[DFT-PBEsol] TiWCu (100) surface [P4/nmm], 6.3 Å slab: DOS within ~0.2 eV of EF = 1.075 states/eV per atom
[PET-MAD-S 1.6 (machine-learned potential)] Y9Al3N2 [P-3m1], neutral aluminum vacancy (V(Al)) (site 2 of 2), relative to the pure elements, supercell of 28 atoms: formation energy = 2.7 eV
[DFT-PBEsol] Zr2IrP [P21/m], (010) surface, 5.7 Å film: DOS within ~0.2 eV of EF = 0.905 states/eV per atom
[BLYP] Sr2CaAu2 [P4/mbm], (101) surface, 11.8 Å film (remark: doubtful: it includes the strain energy of another functional's geometry): surface formation energy = 0.7 J/m^2
[DFT (LDA)] ordered AgGaS0.5Se1.5 [C2]: hole conductivity effective mass (directional harmonic mean) = 0.138 m_0
[DFT (r2SCAN)] MgAg2InF7 [Imma], Cd substituting for In, 1 in 4: substitution energy E_sub = 2.5 eV
[HSEsol] rock-salt aluminum nitride: computed E_gap = 6.0 eV [experimental value: AlN (adamantine, P63mc): band gap = 6.2 eV (300 K)]
[hybrid DFT (HSE06)] PdNi3 (010) surface [C2/m], 3.9 Å slab (remark: doubtful: the cells may be in different spin or electronic states, so their differences needn't come from the stated change): total magnetic moment per atom = 0.8 μB/atom
[DFT (r2SCAN)] ordered In0.75Al0.25P0.5As0.5 [P3m1]: computed widest band gap in the vicinity of the Fermi level = 0.858 eV, computed energy gap between occupied and unoccupied states = 0.858 eV
[PET-OMAD-S (machine-learned potential)] In8Ga4Sb5P7 [C2]: E_form = -0.1 eV/atom
[rev-vdW-DF2] TiSnPt2S8 [P2/m], Nb substituting for Pt (site 1 of 2), 1 in 4: substitution energy E_sub = -1.2 eV
[DFT (LDA)] Y2GaSnGe [P21/m], neutral Ga vacancy, 30-atom cell: DOS within ~0.4 eV of EF = 0.545 states/eV per atom
[DFT (LDA)] ordered Ga0.8Al0.2P0.6Sb0.4 [Cm], neutral phosphorus antisite on the gallium site (P(Ga)) (site 2 of 4), relative to the pure elements, supercell of 30 atoms (remark: doubtful: it includes the strain energy of another functional's geometry): formation energy = 1.9 eV
[r2SCAN+D4] NaBeP (100) surface [P4/nmm], 11.2 Å slab: E_vac − E_VBM = 3.8 eV
[hybrid DFT (HSE06)] LuBi3O6 [R-3]: computed widest band gap in the vicinity of the Fermi level = 3.610 eV, computed energy gap between occupied and unoccupied states = 3.610 eV
[hybrid DFT (HSE06)] LaRh6Se8 [R-3]: DOS within ~0.4 eV of EF = 0.318 states/eV per atom
[hybrid DFT (HSE06)] MnCoNi2 (100) surface [I4/mmm], 6.9 Å slab: computed E_gap = 0.0 eV
[HSE12s] SiAsS, neutral As vacancy in a sheet, 36-atom cell: E_vac − E_VBM = 5.3 eV
[DFT (LDA)] Pd4Cu5 [I4/mmm] (remark: doubtful: it includes the strain energy of another functional's geometry): E_form = -0.1 eV/atom
[HISS+SOC] SrAuP (100) surface [I41md], 6.4 Å slab: computed E_gap = 0.0 eV
[PBEsol+DMFT] NbV2C2 [R-3m], neutral vanadium vacancy (Vac(V)), 35-atom host supercell: largest lasting magnetic moment of any d shell in the paramagnetic regime = 0.219 μB, largest unscreened (instantaneous) d-shell local moment = 1.790 μB
[DFT-PBEsol] strontium hexafluorogermanate (110) surface [Fm-3m], 8.9 Å slab: electron affinity (EA) = 3.2 eV
[PET-MAD-S 1.6+D3(BJ) (machine-learned potential)] InAlSbAs [P3m1], (11-20) surface, 17.3 Å film: surface formation energy = 0.7 J/m^2
[DFT-PBEsol] Ge3N4 [P31c], Nb substituting for Ge (site 2 of 2), 1 in 12: substitution energy E_sub = 0.0 eV